Zr2N2ClBr, Ta substituting for Zr (site 1 of 2) in a sheet, 1 in 8 / PW91 (remark: doubtful: the moment doesn't fit the electron count, so bands are partly filled on this k-mesh) / calculated largest Eg near the Fermi energy 1.667 eV / calculated HOMO-LUMO gap 0.000 eV
ordered Hf0.75Zr0.25O2 (space group Pmm2) / AM05 / calculated largest Eg near the Fermi energy 4.456 eV / calculated HOMO-LUMO gap 4.456 eV
2H-SiC (space group P63mc), P substituting for C, 1 in 24 / r2SCAN / calculated largest Eg near the Fermi energy 2.405 eV / calculated HOMO-LUMO gap 0.000 eV [expt.: undoped SiC (2H, P63mc): band gap = 3.2 eV]
yttrium orthoaluminate (space group Imma) / LDA / calculated largest Eg near the Fermi energy 4.272 eV / calculated HOMO-LUMO gap 4.272 eV
Cd4 Mg1 Se6 Zn1 (space group Cm), neutral interstitial Mg (Mg_i), 36-atom simulation cell / HSEsol / calculated largest Eg near the Fermi energy 1.220 eV / calculated HOMO-LUMO gap 1.220 eV
PbCl2, Te substituting for Cl in a sheet, 4.17% Te / HSE06 / calculated largest Eg near the Fermi energy 2.430 eV / calculated HOMO-LUMO gap 0.833 eV / total spin magnetic moment of the cell 1 Bohr magnetons / max. atomic spin moment ms 0.415 Bohr magnetons
Pt1 S4 Se2 Sn2 (space group P-3m1), Br on the S site (Br_S) (next to 3 Sn), 1/16 substitution / vdW-DF-cx (remark: doubtful) / calculated largest Eg near the Fermi energy 0.252 eV
In5GaN6 (space group P31m), Mg substituting for In (site 2 of 2), 1 in 15 / r2SCAN / calculated largest Eg near the Fermi energy 0.518 eV / calculated HOMO-LUMO gap 0.000 eV